Calculated properties

[DFT (PBE)] Zr₈O₁₃ (R3̄): lowest q = 0 optical phonon frequency ν_opt (minus sign if imaginary) = -77.68 1/cm
[SevenNet-0 (machine-learned potential)] GeC₂O₆ (C222): lowest q = 0 optical phonon frequency ν_opt (minus sign if imaginary) = -223.5 1/cm
[rigid-ion Morse (force field)] BaAl₂ZrO₆ (Imm2): lowest q = 0 optical phonon frequency ν_opt (minus sign if imaginary) = -178.6 1/cm
[DFT-LDA] ZrTe₂ (P3̄m1), +3% (0001) biaxial strain, out-of-plane dimension fixed: lowest q = 0 optical phonon frequency ν_opt (minus sign if imaginary) = 102.4 1/cm
[PBE+D3(BJ)] wurtzite ZnO: lowest q = 0 optical phonon frequency ν_opt (minus sign if imaginary) = 87.26 1/cm
[DFT (PBEsol)] VCoSi (F4̄3m): lowest q = 0 optical phonon frequency ν_opt (minus sign if imaginary) = 308.3 1/cm
[BLYP+D3(BJ)] NaNO₂ (Imm2), +1.6% [001] uniaxial strain: lowest q = 0 optical phonon frequency ν_opt (minus sign if imaginary) = 147.0 1/cm
[DFT (PBE)] CaZrO₃ (P3m1), biaxially strained by +2% in the (0001) plane: lowest q = 0 optical phonon frequency ν_opt (minus sign if imaginary) = 155.1 1/cm, average high-frequency dielectric constant = 4.615, directionally averaged long-wavelength refractive index = 2.148, optical birefringence (extraordinary minus ordinary) = -0.080; vs experimental value: unstrained CaZrO3 (orthorhombic perovskite, Pnma): refractive index = 2.05 (at 589 nm, least principal value)
[MACE-MPA-0 (machine-learned potential)] Pd₂Pt₃Ni₃ (Pmmm): lowest q = 0 optical phonon frequency ν_opt (minus sign if imaginary) = 84.24 1/cm
[DFT (PBEsol)] LuIn₂Ga (P4/mmm): lowest q = 0 optical phonon frequency ν_opt (minus sign if imaginary) = 88.32 1/cm
[rVV10] ordered W₀.₅Mo₀.₅Te₂ (Pmma), -1% [001] uniaxial strain: lowest q = 0 optical phonon frequency ν_opt (minus sign if imaginary) = 21.68 1/cm
[PET-OMAD-S (machine-learned potential)] Al₂CS (R3m), +0.5% [11̄00] uniaxial strain: lowest q = 0 optical phonon frequency ν_opt (minus sign if imaginary) = 146.9 1/cm